{"formula": "ScTiCu4Al2", "sg": "P4/mmm", "xc": "r2SCAN meta-GGA", "DOS near E_F (about ±0.4 eV) [states/eV per atom]": 0.298}
{"formula": "PdNi₂Si₂", "sg": "P4/mbm", "xc": "r2SCAN meta-GGA", "incompressibility [GPa]": 203}
{"formula": "Mg₂Sc₃Hf", "sg": "P4/mmm", "case": "Cu_Mg, site fraction 1/8", "xc": "HSE06 hybrid DFT", "substitution energy E_sub [eV]": 0.17}
{"formula": "K₂TlPO₄(100) surface", "sg": "Imm2", "case": "8.5-Å-thick slab", "xc": "HSE06 hybrid DFT", "surface energy γ [J m⁻²]": 0.43}
{"formula": "BaCaZn", "sg": "P4/nmm", "xc": "v2-sregTM", "DOS near E_F (about ±0.2 eV) [states/eV per atom]": 0.965}
{"formula": "RbNa₂TaSe₄", "sg": "I-42m", "xc": "r2SCAN+D3(BJ)", "computed smallest direct gap [eV]": 2.366}
{"formula": "HfPtNiIn", "case": "film with its surfaces parallel to the (110) planes, approximately 9 Å thick, with Sn on the outermost In sites", "xc": "DFT (PBEsol)", "average nearest-neighbour interatomic distance [Å]": 2.656, "thickness between the outermost atoms [Å]": 7.325, "nearest-neighbour distance from a substitution site to the rest of the slab [Å]": 2.788}
{"formula": "Mn₂AlB₂", "sg": "P4/mbm", "xc": "PBEsol+DMFT", "largest screened d-shell local moment in the paramagnetic phase [Bohr magnetons]": 0.514, "largest equal-time local magnetic moment of any d shell [Bohr magnetons]": 1.854}